Computed values

| Formula | Space group | Theory | Product of resistivity and electron mean free path along the least favourable axis [×10⁻¹⁶ Ω m²] |
|---|---|---|---|
| Sn3GaLa4 | Pmm2 | r²SCAN | 208 |